Computed values

With ωB97M-V//r2SCAN+rVV10, we obtain for the ligand transfer F* + AlCl(CH3)2 → Cl* + AlF(CH3)2, which hands Cl to a top Hf atom (originally bonded to 6 F; already with 1 Cl in place of as many F) on HfF4(100) facet (1.52 nm² surface cell) (remark: not checked against measurements) an E_ads of the reactant prior to reaction (more negative = stronger binding) of -1.86 eV, an E_rxn, isolated reactants to isolated products of 0.25 eV, a final-state energy before desorption, relative to the separated reactants of -1.40 eV and a desorption energy of the volatile product of 1.65 eV.
Calculations on the band of the twist of CH2 bonded to Al and C (mixed with the rock of CH3 bonded to C; one mode per cell) at the reacting site after the step O-H* + AlEt3 → O-AlEt2* + C2H6 on hydroxylated monoclinic HfO2(-111) with terminal and bridging OH densities of 2.3 and 2.3 nm⁻² respectively (cell area 1.3 nm²) with DFT (PBEsol) (remark: not checked against measurements; the product may have lower forms; rough, from few k-points) yield an IR band intensity per simulation cell (sum over both field directions parallel to the surface) of 2.8 km/mol.
With PBEsol (partly with r2SCAN force constants) + T-matrix, we obtain for Mo on Si's site in 4H-SiC [P63mc] (4H polytype, quasi-cubic (k) Si site, charge +1, 1 unpaired electron) (remark: not checked against measurements; the defect's scattering is probably a little low; a charged defect's resonance can depend on the cell's size; leaves out scattering by the defect's spin or reorientation; rough, as its electronic state depends on the k-points; the force constants are rough; sensitive to a small gap between the defect's levels) a lowest phonon scattering resonance frequency (sharp or broad) from phase-shift analysis of 3.7 THz.
With r2SCAN meta-GGA, we obtain for an O atom (bonded to 2 In and 1 Ga; 3.47 Å from the defect) at interstitial H (charge -1; as H on metal; nearest metals Ga at 1.5 Å, Ga at 2.8 Å, Ga at 3.0 Å, Ga at 3.3 Å and In at 3.4 Å) in a-InGaO (In:Ga = 1:2) (remark: not checked against measurements; a learned potential made the glass; usually not the lowest form at this charge; without the cell's charged background, about 0.2 eV higher per unit of positive charge; with the core hole its sign may differ) an O 1s XPS binding energy shift (initial-state approximation) referenced to the mean of all O sites in the defect-free film of -0.30 eV and an initial-state O 1s core-level binding energy shift relative to the same atom in the defect-free structure of -0.15 eV.
With optB88-vdW//rev-vdW-DF2, we obtain for NH2* + O* → NH* + OH* on Rh(100) (remark: the same calculation in rev-vdW-DF2 missed its lab check; the barrier may be too low, as DFT didn't follow the whole path) a barrier height from the separately adsorbed reactants of 0.56 eV.
With optB88-vdW//rev-vdW-DF2, we obtain for the reaction Cu(acac)2* + H* → Cu(acac)* + Hacac* on Al/Cu-terminated η2-CuAl(001) (axes b < c < a) (Hacac: acetylacetone (enol), acac: acetylacetonate) (remark: this method puts whole depositions too far uphill) a surface reaction energy ΔE, each adsorbate in its own cell of -0.91 eV.
With r2SCAN meta-GGA, we obtain for Tc substituting for In in bixbyite diindium trioxide [Ia-3, cubic] (at the In site with 6 O neighbors (average distance 2.19 Å), spin moment 2 μB in the +2 charge state and 3 μB in the +1 charge state, with the +1 charge state in a metastable structure) (remark: from an extrapolated curve; such values missed their lab check) a Franck–Condon relaxation energy in charge state +1 after a vertical transition from charge state +2 of 1.00 eV and an electron–phonon coupling strength (Huang–Rhys factor) in charge state +1, from the geometry of charge state +2 of 24.
With r2SCAN+rVV10, we obtain for La substituting for Mg in tetragonal ordered Mg0.5Zn0.5Se [P-4m2, tetragonal] (ordered alloy) a nearest-neighbour La–Se distance, charge state +1 of 2.83 angstrom and a La displacement from the ideal lattice site, charge state +1 of 0.04 angstrom.
With r2SCAN-D4//ωB97X-D3(BJ), we obtain for the pre-reactive complex for gas-phase ligand exchange between SnHCl and AlH3 to form SnH2 and AlH2Cl (singlet spin state) (remark: not checked against measurements) a relative enthalpy at 298 K (vs. separated reactants) of -146.5 kJ mol⁻¹.
With rev-vdW-DF2, we obtain for SiH3Cl* dissociation to SiH3* and Cl* on the Co/Si-terminated CoSi(100) surface at a preadsorbed PF3 coverage of 4.3 nm⁻² (surface cell area 1.17 nm²) a TS Si···Cl distance (bond cleavage) of 2.88 angstrom, an absolute value of the transition-state imaginary frequency, frozen slab of 117 1/cm, a total net Bader charge of the adsorbed species in the TS geometry of -0.36 e and a zero-point vibrational energy correction to the forward reaction barrier of -0.02 eV.
With LAK on r2SCAN geometries, we obtain for a Ga atom (bonded to 4 O; 2.85 Å from the defect) at interstitial H (charge +1; as a hydroxyl; nearest metals In at 2.4 Å, In at 2.6 Å, In at 2.7 Å, Ga at 2.8 Å and Ga at 2.8 Å) in amorphous mixed oxide of indium, gallium and zinc in the atomic proportions 4:1:1 (remark: such values missed their lab check; a learned potential made the glass; includes a lasting rearrangement of the glass) a ⁷¹Ga quadrupolar coupling constant C_Q of 16.9 MHz.
With PBEsol on HSE06 geometries, we obtain for a defect pair of Li substituting for Al and Zn substituting for Al in AlN (aluminium nitride) (charge 0, spin 3/2, about Cs symmetry, nucleus: Al with 4 N at 1.87 to 1.89 Å, 1.89 Å from the atom with the most spin, mean of 2 alike, the lower in isotropic coupling's size of 2 such) an e²qQ/h of ²⁷Al of 3.10 MHz and a Voronoi spin population of the atom of 0.001 electrons.
With RPBE on r2SCAN geometries, we obtain for vacancy-mediated migration of Ir in cubic RuTi [Pm-3m, cubic] (substitutional on the Ru site, paired with a Ru vacancy, chemical potentials limited by the elemental phases or spontaneous vacancy formation, competing compounds neglected) (remark: the same calculation in r2SCAN missed its lab check; an upper bound; diffusion in real samples may be far faster) an activation energy for diffusion including vacancy formation in the ruthenium-rich limit of 6.72 eV and an activation energy for diffusion including vacancy formation in the titanium-rich limit of 5.24 eV.
With r2SCAN+rVV10//rev-vdW-DF2, we obtain for the reaction Ni(dmap)2* + H* → Ni(dmap)* + Hdmap* on Ni/Si-terminated NiSi(010) (axes b < a < c) (Hdmap: 1-dimethylamino-2-propanol, dmap: 1-dimethylamino-2-propoxide) (remark: the same calculation in rev-vdW-DF2 missed its lab check; the surface itself rearranges; the path's real top is probably higher; only an estimate, as no saddle converged) a barrier height from the separately adsorbed reactants of 0.81 eV.
Calculations on an O atom (bonded to 1 In, 1 Ga and 2 Zn; 3.71 Å from the defect) at interstitial H (charge -1; as a hydroxyl; nearest metals Ga at 2.4 Å, Ga at 2.5 Å, In at 2.6 Å, In at 2.7 Å and Zn at 3.2 Å) in amorphous In-Ga-Zn oxide (In:Ga:Zn = 3:1:2) with r2SCAN meta-GGA (remark: not checked against measurements; a learned potential made the glass; it may ionize in a larger cell; metals trap two of the electrons, and in HSE06 such forms are almost never as stable as charge +1; without the cell's charged background, about 0.2 eV higher per unit of positive charge; with the core hole its sign may differ) yield an O 1s XPS binding energy shift (initial-state approximation) referenced to the mean of all O sites in the defect-free film of 0.70 eV and an initial-state O 1s core-level binding energy shift relative to the same atom in the defect-free structure of -0.04 eV.
Calculations on CpAl(N(CH3)2)(ads) → Al(N(CH3)2)(ads) + Cp(ads) on the Al/Ru-terminated (110) surface of RuAl with harmonic transition-state theory on optB88-vdW//rev-vdW-DF2 (remark: the same calculation in rev-vdW-DF2 missed its lab check on barriers; an adsorbate's ring lies on the surface, and has nearly left its metal) yield a log10 of the forward rate constant in s⁻¹ at 200 °C of 10.8, a log10 of the forward rate constant in s⁻¹ at 300 °C of 11.6 and a log10 of the forward rate constant in s⁻¹ at 400 °C of 12.1.
With r2SCAN on HSE06 geometries, we obtain for vanadium (V, which isn't a vacancy) on Ge's site in rutile GeO2 [P42/mnm] (charge -1, spin 1, about D2h symmetry, nucleus: Ge with 6 O at 1.84 to 1.92 Å, 3.44 Å from the atom with the most spin, mean of 4 alike) (remark: the isotropic part lacks core polarization) an isotropic hyperfine coupling A_iso of the ⁷³Ge nucleus of -5.91 MHz and an anisotropic ⁷³Ge hyperfine coupling constant b (A∥ = a + 2b) of -0.16 MHz.
Calculations on one Ar atom on free-standing graphene with a ten-atom hole (two fused rings) whose 8 rim atoms each carry one H (at the transition state for passing through) with r2SCAN+rVV10 yield a Δr_C, mean in-plane displacement of the nearest C atoms away from the guest of 0.07 angstrom.
With HSE06 hybrid DFT, we obtain for Ba substituting for Ga in cubic ordered Ga0.75Al0.25P [P-43m, cubic] (ordered alloy) (remark: not checked against measurements) a (0/+) level relative to the valence band maximum of 0.33 eV, a (0/+) level's depth below the conduction band minimum of 1.96 eV, a (−/0) level relative to the valence band maximum of 0.96 eV and a (−/0) level's depth below the conduction band minimum of 1.32 eV.
With binary-encounter-Bethe (BEB) theory on G0W0 levels//ωB97X-D3(BJ), we obtain for gaseous Mg(NEt2)(OH) (name: (diethylamido)(hydroxo)magnesium) (remark: not checked against measurements) a σ_ion (total, electron impact, 50 eV) of 18.5 Å², a σ_ion (total, electron impact, 70 eV) of 19.5 Å², a σ_ion (total, electron impact, 100 eV) of 18.9 Å², a σ_ion (total, electron impact, 200 eV) of 14.9 Å², a σ_ion (total, electron impact, 500 eV) of 8.70 Å² and a σ_ion (total, electron impact, 1000 eV) of 5.26 Å².
With optB88-vdW//rev-vdW-DF2, we obtain for the reaction Si3H8* → SiH3SiH2* + SiH3* on Si-terminated tetragonal MoSi2(112) precovered with 1.8 C6H6 per nm² (1.65 nm² cell) (remark: the same calculation in rev-vdW-DF2 missed its lab check on clean surfaces' barriers; an adsorbed state may be short-lived; only an estimate, as no saddle converged) an E_a of the reverse step, with the products adsorbed apart as the reference of 1.79 eV.
Calculations on an O atom (bonded to 1 Ga and 2 Zn; to 2 Ga and 2 Zn without the defect; 2.33 Å from the defect) at an O vacancy holding one H (charge -1; as H on metal; the missing O was bonded to 1 Ga and 3 Zn; nearest metals Ga at 1.6 Å, Zn at 1.7 Å, Zn at 2.1 Å, Zn at 2.2 Å and Zn at 3.0 Å) in a-GaZnO (Ga:Zn = 1:5) with HSE06 on r2SCAN geometries (remark: such values missed their lab check; a learned potential made the glass; it may ionize in a larger cell; metals trap two of the electrons, and in HSE06 such forms are almost never as stable as charge +1) yield a ¹⁷O QCC (C_Q) of 3.20 MHz.
Calculations on Y substituting for Ga in cubic ordered Ga0.25Al0.75P [P-43m, cubic] (chemically ordered alloy, elemental reservoirs (Δμ_i = 0 for all species)) with HSE06 hybrid DFT (remark: a hybrid suits this metal reservoir poorly; not checked against measurements) yield a ΔH_f (E_F = E_VBM + E_g/2) of -0.45 eV, a most stable charge state with the Fermi level at midgap of 0.00 e and a formation energy in the 0 charge state with the Fermi level at the valence band maximum of -0.45 eV.
With optB88-vdW//rev-vdW-DF2, we obtain for the reaction SiH4* → SiH3* + H* on Si-terminated Mo3Si(110) precovered with 17.7 Si per nm² (1.35 nm² cell) (remark: the same calculation in rev-vdW-DF2 missed its lab check on clean surfaces' barriers; the saddle has no imaginary mode on a rigid slab; the search may have missed a lower arrangement of the layer) an activation energy from the adsorbed reactant of 0.80 eV and a transition-state energy referenced to the vapour-phase reactant of 0.41 eV.
With rev-vdW-DF2, we obtain for the Al(CH3)2* → Al(CH3)* + CH3* step on a mixed Al/Rh-terminated RhAl(110) slab carrying 8.9 co-adsorbed C per nm² (surface cell area 1.01 nm²) (remark: this method puts whole depositions too far uphill; the surface itself rearranges; the layer rearranges into a lower form than its reference; the layer has a lower arrangement that the search missed; may include a further rebuilding of the surface; the layer is metastable) a surface reaction energy ΔE, each adsorbate in its own cell of -0.47 eV.
With r2SCAN+rVV10, we obtain for Si(OEt)4 adsorbed on fluorinated rutile SnO2(110), with 4.7 terminal F and 4.7 bridging F per nm² (undissociated, 0.78 molecules/nm²) (remark: the gap nearly closes, so it's sensitive to the cell and method) an energy cost of deforming the surface to its adsorbed geometry of 0.04 eV, an adsorbate deformation energy of 0.14 eV, a ΔE_int of the deformed adsorbate and slab of -1.07 eV and a non-local van der Waals contribution to the adsorption energy of -0.57 eV.
Calculations on Br-substituted, OH-terminated amorphous Al2O3 (rearranged, 0.9 OH nm⁻² replaced) (1.11 nm² surface cell) with RPBE//r2SCAN+rVV10 (remark: a rebuilt layer, which a real surface needn't reach; one patch of a glass that a learned potential made) yield a vacuum-level shift ΔE_vac from the unmodified surface, with the slab-interior potential as reference of 0.70 eV.
Calculations on a defect pair of Nb substituting for Zr and Sc substituting for Zr in m-zirconium(IV) oxide (most stable geometry for each charge state) with r2SCAN meta-GGA (remark: the pair may not be bound; the supercell may bias an open shell's anisotropy; not checked against measurements) yield a slope of defect formation energy vs. (001) biaxial tensile strain, charge state -2, Fermi level at VBM of -63 meV/% and a strain coefficient of the formation energy for uniaxial stress along [100], tension positive, charge state q = -2, E_F = VBM of -91 meV/%.
With LAK on r2SCAN geometries, we obtain for a Ga atom (bonded to 4 O; 3.76 Å from the defect) at interstitial H (charge -1; as H on metal; nearest metals Ga at 1.8 Å, In at 1.9 Å, Ga at 3.1 Å, Ga at 3.3 Å and Ga at 3.3 Å) in amorphous In-Ga-Zn oxide (In:Ga:Zn = 1:3:2) (remark: such values missed their lab check; a learned potential made the glass; usually not the lowest form at this charge; includes a lasting rearrangement of the glass) a ⁷¹Ga quadrupolar coupling constant C_Q of -16.5 MHz.
Calculations on Mn substituting for Ti in anatase titanium(IV) oxide [I41/amd, tetragonal] (charge -1, spin 2, about D2d symmetry, nucleus: Ti with 6 O at 1.92 to 2.02 Å, 3.02 Å from the atom with the most spin, mean of 4 alike) with PBEsol on HSE06 geometries (remark: hardly checked against measurements for such a metal) yield a ⁴⁷Ti Fermi contact term a_iso of -0.87 MHz and an A_dip(⁴⁷Ti) (A∥ = A_iso + 2A_dip) of -0.23 MHz.
With HISS, we obtain for an O3≡Si• dangling bond near the SiO2/Si0.75Ge0.25(001) interface, with the Si0.75Ge0.25 pseudomorphically strained to Si (3.6 Å into the amorphous SiO2 from interface 2, total charge 0, reaction: Si• + HCl → Si-Cl + H) (remark: one path at one site in one model; an end point may not be fully relaxed; not checked against measurements) an energy of the separated products relative to the separated reactants of -0.46 eV.
With HSE06 hybrid DFT, we obtain for a defect pair of Au on a lattice site and In on a lattice site in Si (elemental silicon) (charge -1, spin 1/2, about Cs symmetry, nucleus: Si with 4 Si at 2.32 to 2.36 Å, 4.7 Å from the atom with the most spin, mean of 2 alike) (remark: the isotropic part lacks core polarization) a smallest-magnitude principal value of the ²⁹Si hyperfine tensor of -10.8 MHz, a ²⁹Si hyperfine parameter A_2 (principal values ordered by magnitude) of -10.9 MHz and a silicon-29 hyperfine interaction along the principal axis of strongest coupling of -18.5 MHz.